Computed values

Within PBEsol on HSE06 geometries, Ge incorporated on the Zr sublattice neighboring Ga incorporated on the Zr sublattice (Ge_Zr–Ga_Zr) in monoclinic O2Zr (charge 0, spin 1/2, about C1 symmetry, nucleus: Zr with 7 O at 2.02 to 2.37 Å, 2.37 Å from the atom with the most spin) (remark: a lower, rearranged state exists; the isotropic part lacks core polarization) is found to have an axial ⁹¹Zr hyperfine coupling b (A∥ = a + 2b) of -2.27 MHz.
Within PBEsol on HSE06 geometries, W incorporated on the Hf sublattice neighboring Sc incorporated on the Hf sublattice (W_Hf–Sc_Hf) in HfO4Zr [Pc] (polar orthorhombic phase, Hf and Zr in alternate (001) planes, charge 0, spin 1/2, about C1 symmetry, nucleus: Zr with 7 O at 2.03 to 2.25 Å, 3.47 Å from the atom with the most spin) (remark: hardly checked against measurements for such a metal; the isotropic part lacks core polarization) is found to have an axial ⁹¹Zr hyperfine coupling b (A∥ = a + 2b) of -0.35 MHz.